DFT results

Within one-shot HSE06 on r2SCAN+rVV10 orbitals and geometries, a free-standing (011) slab of polar orthorhombic (Pca21) HfO2 with 6 cation layers (c as the polar axis, unpassivated) (remark: not checked against measurements; it may have no barrier to the lower form; only metastable; the k-mesh can miss a band edge) is found to have an electron affinity (from the bulk band edge, polarization's positive face) of 0.50 eV and an electron affinity (from the bulk band edge, polarization's negative face) of 1.81 eV.